Calculated properties

crystal  space group  case  method  remark  calculated direct gap E$_g$,dir [eV]  experiment
greenockite (CdS)  -  uniaxially strained by -1% along [1$\bar{1}$00]  DFT-HSE06  -  1.957  unstrained CdS (P63mc): band gap 2.4 eV (295 K)
Ca$_3$SeC$_3$  Cmmm  uniaxially strained by +1% along [010]  DSH  -  1.530  -
Ba$_2$SrNb$_2$O$_8$  R$\bar{3}$m  -  r2SCAN+D3(BJ)  -  5.181  -
ZnTe  F-43m  +4.5% shear strain between [001] and [110]  DD-r2SCANH  -  2.322  unstrained ZnTe (cubic, F-43m): band gap 2.28 eV (300 K, direct)
delafossite YCuO$_2$  R$\bar{3}$m  +1% (11$\bar{2}$0) biaxial strain  DD-RSH-CAM+SOC  -  5.130  -
MgCdSi$_2$As$_4$  I$\bar{4}$  -  DFT-HSE06  -  1.902  -
PdP$_2$  C2/c  lattice parameters set to NiP$_2$ values  DFT-HSE06  -  1.298  -
Mg2SeI2  P-3m1  on the lattice of Mg2SeBr2  HSE06+D3(BJ)  -  4.194  -
Al$_2$Te$_5$  Cmc2$_1$  -  r2SCANh+SOC  -  1.708  -
SrCdSSe  R3m  -  TM  -  2.032  -
MgSnPBi  I2$_1$2$_1$2$_1$  -  TPSS  doubtful: the gap is so narrow that the bands may be crossed or inverted  0.021  -
MgHg$_3$ZnTe$_5$  R3m  pressure: 1.5 GPa  HISS  -  1.010  -